DFT results

With SevenNet-0 (machine-learned potential), we obtain for TiWInC [No. 186] (remark: without LO-TO splitting) a highest phonon wavenumber at q = 0 (without LO–TO splitting) of 546 cm⁻¹.
With GGA-PBEsol, we obtain for Ta2Re7 [No. 164] (remark: without LO-TO splitting) a highest phonon wavenumber at q = 0 (without LO–TO splitting) of 190 cm⁻¹.
With GGA-PBEsol, we obtain for Ba2PdCu3Ga4 [P-4m2] (remark: without LO-TO splitting) a highest phonon wavenumber at q = 0 (without LO–TO splitting) of 210 cm⁻¹.
Calculations on V2CSb [No. 194] with GGA-PBEsol (remark: without LO-TO splitting) yield a highest phonon wavenumber at q = 0 (without LO–TO splitting) of 671 cm⁻¹.